When *Al(N(CH3)2)2(Me-amd) → *Al(N(CH3)2)2 + *Me-amd over IrAl(110) (Al/Ir-terminated) (Me-amd: N,N'-dimethylacetamidinate) is calculated with harmonic transition-state theory on optB88-vdW//rev-vdW-DF2 (remark: the same calculation in rev-vdW-DF2 missed its lab check on barriers), the log10(k1/s⁻¹), forward step, T = 200 °C is 5.4, the log10(k1/s⁻¹), forward step, T = 300 °C is 6.8, the log10(k1/s⁻¹), forward step, T = 400 °C is 7.8, the log10 of the backward rate constant in site⁻¹ s⁻¹ at 300 °C and unit coverages is 4.5 and the log₁₀ of the surface reaction probability per collision from the gas phase at 300 °C is 0.0. When the reaction Rh(C2H4)2(acac)* + H* → Rh(C2H4)2* + Hacac* on Rh(111) (Hacac: acetylacetone (enol), acac: acetylacetonate) is calculated with harmonic transition-state theory on RPBE//rev-vdW-DF2 (remark: only an estimate, as no saddle converged), the log10 of the forward rate constant in s⁻¹ at 200 °C, per site at unit coverages is 8.0, the log10 of the forward rate constant in s⁻¹ at 300 °C, per site at unit coverages is 9.3, the log10 of the forward rate constant in s⁻¹ at 400 °C, per site at unit coverages is 10.1 and the log10 of the backward rate constant in site⁻¹ s⁻¹ at 300 °C and unit coverages is 7.6. We ran harmonic transition-state theory on r²SCAN+rVV10//rev-vdW-DF2 on the reaction Ru(tmm)(CO)3* → Ru(tmm)(CO)2* + CO* on Ru(10-15) (tmm: trimethylenemethane) (remark: the same calculation in rev-vdW-DF2 missed its lab check on barriers; an earlier saddle may be higher; it probably has a faster way to split; the saddle is mainly another motion than the bond's breaking) and found that its log10(k1/s⁻¹), forward step, T = 200 °C is 11.6, its log10(k1/s⁻¹), forward step, T = 300 °C is 11.8, its log10(k1/s⁻¹), forward step, T = 400 °C is 11.9, its log10 of the backward rate constant in site⁻¹ s⁻¹ at 300 °C and unit coverages is 1.8 and its log₁₀ of the surface reaction probability per collision from the gas phase at 300 °C is 0.0. We ran harmonic transition-state theory on optB88-vdW//rev-vdW-DF2 on the loss of one N(CH3)2 ligand from Al(N(CH3)2)3Cl* to form Al(N(CH3)2)2Cl* + N(CH3)2* on the aluminum/nickel-terminated NiAl(110) facet (remark: the same calculation in rev-vdW-DF2 missed its lab check on barriers) and found that its log10(k1/s⁻¹), forward step, T = 200 °C is 10.8, its log10(k1/s⁻¹), forward step, T = 300 °C is 11.1, its log10(k1/s⁻¹), forward step, T = 400 °C is 11.4 and its log10 of the backward rate constant in site⁻¹ s⁻¹ at 300 °C and unit coverages is 5.7. When the reaction IrF* → Ir* + F* on Ir(211) precovered with 5.5 F per nm² (in-plane cell area 1.09 nm²) is calculated with harmonic transition-state theory on RPBE//rev-vdW-DF2 (remark: the barrier may be too high, as the path starts above the reactants' lowest state; may be too fast, as any rise to the separated fragments isn't counted), the log10(k1/s⁻¹), forward step, T = 200 °C is -10.4, the log10(k1/s⁻¹), forward step, T = 300 °C is -6.5 and the log10(k1/s⁻¹), forward step, T = 400 °C is -3.8. We ran harmonic transition-state theory on optB88-vdW//rev-vdW-DF2 on Pt(CH3)* → Pt* + CH3* on the Si-terminated PtSi(011) surface (b < a < c) (remark: the same calculation in rev-vdW-DF2 missed its lab check on barriers; the barrier may be too low, as DFT didn't follow the whole path; an earlier saddle may be higher) and found that its log10(k1/s⁻¹), forward step, T = 200 °C is 8.4, its log10(k1/s⁻¹), forward step, T = 300 °C is 9.0, its log10(k1/s⁻¹), forward step, T = 400 °C is 9.4 and its log10 of the backward rate constant in site⁻¹ s⁻¹ at 300 °C and unit coverages is 5.2. We ran harmonic transition-state theory on RPBE//rev-vdW-DF2 on the reaction WCp2* + H* → W(Cp)* + CpH* on W(110) (remark: the saddle is only one stage's, and another may be higher; DFT didn't follow the whole path) and found that its log10 of the forward rate constant in s⁻¹ at 200 °C, per site at unit coverages is -7.3, its log10 of the forward rate constant in s⁻¹ at 300 °C, per site at unit coverages is -3.8, its log10 of the forward rate constant in s⁻¹ at 400 °C, per site at unit coverages is -1.4 and its log10 of the backward rate constant in site⁻¹ s⁻¹ at 300 °C and unit coverages is -0.5. When the reaction N2H4* → 2 NH2* on Mo(110) precovered with 1.1 PhEt per nm² (1.75 nm² cell, PhEt: ethylbenzene) is calculated with harmonic transition-state theory on r²SCAN+rVV10//rev-vdW-DF2 (remark: the same calculation in rev-vdW-DF2 missed its lab check on clean surfaces' barriers), the log10(k1/s⁻¹), forward step, T = 200 °C is 9.8, the log10(k1/s⁻¹), forward step, T = 300 °C is 10.5, the log10(k1/s⁻¹), forward step, T = 400 °C is 11.0 and the log10 of the backward rate constant in site⁻¹ s⁻¹ at 300 °C and unit coverages is -15.9. We ran harmonic transition-state theory on r²SCAN+rVV10//rev-vdW-DF2 on the reaction Mo(CO)4* → Mo(CO)3* + CO* on Si-terminated tetragonal MoSi2(112) (remark: the same calculation in rev-vdW-DF2 missed its lab check on barriers) and found that its log10(k1/s⁻¹), forward step, T = 200 °C is 2.2, its log10(k1/s⁻¹), forward step, T = 300 °C is 4.2, its log10(k1/s⁻¹), forward step, T = 400 °C is 5.6 and its log10 of the backward rate constant in site⁻¹ s⁻¹ at 300 °C and unit coverages is 1.7. We ran harmonic transition-state theory on RPBE//rev-vdW-DF2 on the reaction Si2H6* → 2 SiH3* on Si-terminated C54-TiSi2(111) precovered with 8.8 Si per nm² (1.36 nm² cell) (remark: the reactant is unbound in this method, so this means little) and found that its log10(k1/s⁻¹), forward step, T = 200 °C is 0.5, its log10(k1/s⁻¹), forward step, T = 300 °C is 2.5 and its log10(k1/s⁻¹), forward step, T = 400 °C is 3.9. When the dissociation of adsorbed BH into adsorbed B and H on Ni(111) is calculated with harmonic transition-state theory on rev-vdW-DF2 (remark: this method missed its lab check on barriers), the log10(k1/s⁻¹), forward step, T = 200 °C is 5.9, the log10(k1/s⁻¹), forward step, T = 300 °C is 7.3, the log10(k1/s⁻¹), forward step, T = 400 °C is 8.2 and the log10 of the backward rate constant in site⁻¹ s⁻¹ at 300 °C and unit coverages is 10.4. We ran harmonic transition-state theory on RPBE//rev-vdW-DF2 on the reaction SiI2OC(CH3)(CHC(CH3)(O))* → acac* + SiI2* on Si-terminated CoSi2(111) (acac: acetylacetonate) and found that its log10(k1/s⁻¹), forward step, T = 200 °C is 11.0, its log10(k1/s⁻¹), forward step, T = 300 °C is 11.6, its log10(k1/s⁻¹), forward step, T = 400 °C is 12.1 and its log10 of the backward rate constant in site⁻¹ s⁻¹ at 300 °C and unit coverages is 8.8. When the reaction Ta(CH3C(CH2)(CH3)N)* → Ta* + CH3C(CH2)(CH3)N* on N-terminated ε-TaN(10-11) is calculated with harmonic transition-state theory on r²SCAN+rVV10//rev-vdW-DF2 (remark: the same calculation in rev-vdW-DF2 missed its lab check on barriers), the log10(k1/s⁻¹), forward step, T = 200 °C is 0.4, the log10(k1/s⁻¹), forward step, T = 300 °C is 2.6, the log10(k1/s⁻¹), forward step, T = 400 °C is 4.1 and the log10 of the backward rate constant in site⁻¹ s⁻¹ at 300 °C and unit coverages is 9.9. When cyclo[CH(SiI3)CHCHCHCH]_ads → cyclo[CH(SiI2)CHCHCHCH]_ads + I_ads at the Co/Si-terminated CoSi(100) surface is calculated with harmonic transition-state theory on r²SCAN+rVV10//rev-vdW-DF2 (remark: the same calculation in rev-vdW-DF2 missed its lab check on barriers; the barrier may be too low, as DFT didn't follow the whole path; the slab's lower magnetic state isn't used), the log10(k1/s⁻¹), forward step, T = 200 °C is 9.1, the log10(k1/s⁻¹), forward step, T = 300 °C is 9.7, the log10(k1/s⁻¹), forward step, T = 400 °C is 10.2 and the log₁₀ of the surface reaction probability per collision from the gas phase at 300 °C is 0.0. We ran harmonic transition-state theory on optB88-vdW//rev-vdW-DF2 on cyclo[CCHCH2CHCHCHCHCH]* → cyclo[CCCH2CHCHCHCHCH]* + H* on Cu(111) (remark: the same calculation in rev-vdW-DF2 missed its lab check on barriers) and found that its log10(k1/s⁻¹), forward step, T = 200 °C is 2.8, its log10(k1/s⁻¹), forward step, T = 300 °C is 4.7, its log10(k1/s⁻¹), forward step, T = 400 °C is 6.1 and its log10 of the backward rate constant in site⁻¹ s⁻¹ at 300 °C and unit coverages is 6.3. When the reaction Al(C2H5)3* → Al(C2H5)2* + C2H5* on Al-terminated RuAl(100) precovered with 1.9 tmm per nm² (1.07 nm² cell, tmm: trimethylenemethane) is calculated with harmonic transition-state theory on rev-vdW-DF2 (remark: this method missed its lab check on clean surfaces' barriers; the barrier may be too high, as the path starts above the reactants' lowest state; may be too fast, as any rise to the separated fragments isn't counted), the log10(k1/s⁻¹), forward step, T = 200 °C is 1.1, the log10(k1/s⁻¹), forward step, T = 300 °C is 3.2, the log10(k1/s⁻¹), forward step, T = 400 °C is 4.7 and the log10 of the reactive sticking coefficient at 300 °C, neglecting site blocking by the layer is -3.3.